Simulation summary

Task: estimate the DFT-PBEsol result for Sc-doped Σ3 (112)[11̄0] symmetric tilt grain boundary in bcc Mo (one solute atom per 0.73 nm²) (remark: the same calculation in r2SCAN missed its lab check).
Answer: solute binding energy at the most stable site relative to a substitutional site in bulk Mo, negative if bound 0.04 eV